First-principles data

formula	space group	case	theory	remark	result	observed
Sr2ScSbO6	C2/m	neutral interstitial Li atom (Li_i), 30-atom simulation cell, with respect to the elemental phases	r2SCAN meta-GGA	-	energy of formation 2.6 eV	-
Mg2Au3Ag3	Immm	(010) facet, film thickness 9.6 Å	HSE06 hybrid DFT	doubtful: it includes the strain energy of another functional's geometry	surface energy per unit area 0.7 J/m^2	-
TaRuSi	Pnma	(010) facet, film thickness 7.7 Å	DFT (PBEsol)	-	average DOS within approximately ±0.2 eV of the Fermi level 0.879 states/eV per atom	-
La2Ni3Zn5	P-4m2	neutral Ni vacancy (V_Ni) (5-fold site), 30-atom simulation cell, with respect to the elemental phases	r2SCAN+rVV10	-	energy of formation 0.8 eV	-
δ-AuSn	P63/mmc	-	WC	-	average DOS within approximately ±0.4 eV of the Fermi level 0.330 states/eV per atom	-
GdNi4Si	Cmmm	-	r2SCAN meta-GGA	-	average DOS within approximately ±0.4 eV of the Fermi level 0.593 states/eV per atom; spin polarization ratio near the Fermi energy 6.66 %; polycrystalline shear modulus in the Voigt-Reuss-Hill approximation 75.86 GPa; Young's modulus (Voigt–Reuss–Hill average) 197.5 GPa; largest single-site spin moment (m_max) 7.072 μB; Poisson's ratio (Voigt–Reuss–Hill average) 0.302	-
Ag2In6Sn	Cm	neutral interstitial C atom (C_i), simulation box of 27 atoms	mBEEF	-	average DOS within approximately ±0.4 eV of the Fermi level 0.390 states/eV per atom	-
PoHgSe2	C2/m	ultrathin sheet, number of layers: 1	HSE06+D3	-	cleavage energy Ecl 0.4 J/m^2	-
Li3TaSSe3	R3m	As substituting for Se, 1 in 12	DFT-LDA	doubtful: it includes the strain energy of another functional's geometry	substitutional energy 2.8 eV	-
InGaTe3	P21/c	Zn substituting for Ga, 1 in 8	HSE06 hybrid DFT	-	computed max. energy gap near EF 1.292 eV; computed occupied-unoccupied gap 0.000 eV	-
Li2TlAsSe2S2	Fmm2	-	HSE06 hybrid DFT	-	heat of formation -0.7 eV atom⁻¹	-
Zr3Ti2S10	C2/m	sheet, 2 layers	rVV10	-	electron affinity χ 5.8 eV	-
NbFe4B2	-	(100) film, about 8 Å thick (on the ordered crystal's own axes), with Os for the outermost Fe	MS-PBEl	-	average DOS within approximately ±0.2 eV of the Fermi level 0.940 states/eV per atom	-
ilmenite lithium niobate	-	Nb-site Sb (Sb_Nb), 1 out of 8	GW (G₀W₀@HSE06)	-	computed max. energy gap near EF 6.043 eV; computed occupied-unoccupied gap 6.043 eV	undoped LiNbO3 (R3c): band gap = 3.9 eV
InGaAs2	C222	neutral In-on-As antisite (In_As) (site 2 of 2), simulation box of 24 atoms	DSH	-	computed occupied-unoccupied gap 0.000 eV; M_tot per cell 0.000 μB; largest single-site spin moment (m_max) 0.000 μB	-
BaSr5Ti4O14	Cmmm	-	HSE06 hybrid DFT	-	average distance from Ba to its 9 nearest neighbors 2.790 Å	-
Au2AgIn2	Pmmn	(010) facet, film thickness 9.3 Å	WC	doubtful	average DOS within approximately ±0.2 eV of the Fermi level 0.265 states/eV per atom	-
ZrSnS4	P21	-	PET-OMAD-S (machine-learned potential)	-	polycrystalline shear modulus in the Voigt-Reuss-Hill approximation 28.41 GPa; Young's modulus (Voigt–Reuss–Hill average) 75.38 GPa; Poisson's ratio (Voigt–Reuss–Hill average) 0.327; polycrystalline longitudinal sound velocity 5.020 km s⁻¹; aggregate shear-wave velocity VS 2.547 km s⁻¹; Debye temperature ΘD from the average sound velocity 306.2 K	-
UIn3	Pm-3m	In-site Ga (Ga_In), 1 out of 24	DFT (PBEsol)	-	cell length a 4.546 Å; avg. dopant–NN distance (12 neighbors) 3.182 Å; change in cell volume per atom -0.816 %	-
Ti2MnIn	P4/mmm	In-site Hg (Hg_In), 1 out of 8	r2SCAN+SOC	-	average DOS within approximately ±0.4 eV of the Fermi level 0.541 states/eV per atom	-
AsSe2	C2/m	-	optB88-vdW	doubtful	effective mass of electrons 0.31 m0	-
Fe4Co3Ni9	R-3m	-	r2SCAN meta-GGA	-	elastic constant C13 102.8 GPa; elastic constant C33 403.4 GPa; elastic constant C44 80.27 GPa; largest single-site spin moment (m_max) 3.157 μB; Poisson's ratio (Voigt–Reuss–Hill average) 0.322	-
PbGe3O8	P2	-	DFT (PBEsol)	-	V/N 10 Å³/atom	-
Ag5BiTe6	C2/m	-	r2SCAN meta-GGA	-	cell length a 7.313 Å; lattice parameter b 12.58 Å; c-axis lattice parameter 7.331 Å; mass density 7.931 g cm⁻³; mean nearest-neighbor separation 2.880 Å; β angle of the conventional unit cell 110.0 degrees	-
Hg2Zn4S3Se3	P3m1	Hg-site Bi (Bi_Hg) (site 2 of 2), 1 out of 8	HSE06 hybrid DFT	-	computed max. energy gap near EF 1.364 eV; computed occupied-unoccupied gap 0.000 eV	-
SrMg2Ag4	I4/mmm	(100) facet, film thickness 10.7 Å	r2SCAN meta-GGA	-	WF 3.9 eV	-
Ca3IrAl3Si2	-	(10-10)-oriented slab, ~12 Å thick, indexed on the ordered crystal's axes, outermost Ca replaced by Ba	HSEsol+SOC	-	WF 2.2 eV	-
HfZr4MoN6	P3m1	N-site C (C_N) (site 4 of 6), 1 out of 24	vdW-DF2	-	average DOS within approximately ±0.4 eV of the Fermi level 0.428 states/eV per atom	-
Pb7SnS8	P4/mmm	neutral S-on-Pb antisite (S_Pb) (site 4 of 4), 32-atom simulation cell, with respect to the elemental phases	r2SCAN meta-GGA	doubtful: the cell's symmetry or starting geometry may have kept it from a lower structure	energy of formation 4.2 eV	-
Zr4AgAu3Zn8	Imm2	-	r2SCAN meta-GGA	-	V/N 17 Å³/atom	-
SrIn2SnO6	R3	Ba substituting for Sr, 1 in 4	AM05	doubtful: it includes the strain energy of another functional's geometry	substitutional energy 0.7 eV	-
CdHg4SSe4	I-4m2	(100) facet, film thickness 4.3 Å	HISS	-	computed band gap Eg 2.3 eV	-